When monoclinic Na3Fe2SbO6 (C2/m) is calculated with r2SCAN+U, the net moment is 0.00 μB per atom.
When rhombohedral MgGa2SnO6 (R3) is calculated with r²SCAN (remark: signs depend on the cell's orientation), the piezoelectric stress coefficient (e11) is -0.17 C/m², the piezoelectric stress coefficient (e14) is 0.08 C/m², the piezoelectric stress coefficient (e15) is 0.60 C/m², the piezoelectric stress coefficient (e22) is 0.21 C/m², the piezoelectric stress coefficient (e31) is 0.56 C/m² and the piezoelectric stress coefficient (e33) is 0.97 C/m².
We ran r2SCAN+rVV10 on Mg3Si2O5(OH)4 (P31m) and found that its mean on site force constant (Mg) is 207 N/m, its mean on site force constant (H) is 289 N/m, its mean on site force constant (Si) is 738 N/m and its mean on site force constant (O) is 383 N/m.
When tetragonal BaLaO (P4/nmm) is calculated with r2SCAN+rVV10, the nearest neighbours (La–O) is 2.38 Å and the nearest neighbours (Ba–Ba) is 4.18 Å.